crystal & system & method & remark & result \\
\hline
glassy HfSiO$_4$ & reaction Hf-O + H2S → Hf-SH + H-O of one molecule with one Hf-O bond, a single typical 2.06 Å bond between the attacked Hf (bound to 6 O) and the leaving O (bound to 3 Hf, angles to the bond 111° and 115°) & transition-state theory on r2SCAN+rVV10 & not checked against measurements; a learned potential made the glass; other bonds change too; the attacked bond doesn't fully break; no tunnelling or back reaction & log10 prefactor (s⁻¹, incl. ZPE term, 25 °C) 14.5; log10 prefactor (s⁻¹, incl. ZPE term, 400 °C) 13.7; log10 prefactor (s⁻¹, incl. ZPE term, 900 °C) 13.5 \\
transition state for O penetration into the Sc-terminated ScSi(010) surface & axes c < a < b, the most weakly bound atom of an adsorbed layer of 5.2 O atoms/nm² (3 per cell), with the others left on the surface, between its most stable site on the surface and that up to 2.15 Å deep & rev-vdW-DF2 & - & h_O above the clean-surface top atomic plane -0.23 Å; shortest O–Sc distance 2.05 Å; shortest O–Si distance 2.06 Å; distance from O to its nearest O neighbor in the adlayer 2.68 Å; Bader effective charge of O -1.47 e \\